DFT results

Task: estimate the PBEsol on rescaled r2SCAN geometries result for a free-standing (101) nanofilm (thickness 1.19 nm) of tetragonal tungsten disilicide (WSi2) (I4/mmm) ([1-1-1] transport at 300 K, 12 atomic layers, two Si-terminated surfaces with an as-cut outer Si–W interlayer distance of 0.99 Å) (remark: not checked against measurements).
Answer: ballistic conductance per width 6.60 G₀/nm, ballistic conductance per cross-sectional area 0.430 ×10¹⁵ S/m², ratio to the bulk's ballistic conductance per area 2.57 and ratio to the bulk's conductivity (at the same constant relaxation time) 1.15